Computed values

Calculations on the reaction Ti(N(CH3)2)2Cl* + Al(CH3)3Cl* → Ti(N(CH3)2)2(CH3)Cl* + Al(CH3)2Cl* on Al-terminated Al3Ti(110) with RPBE//rev-vdW-DF2 (remark: this method puts whole depositions too far uphill; an adsorbate has partly split) yield an energy of reaction with all species adsorbed separately of 0.34 eV.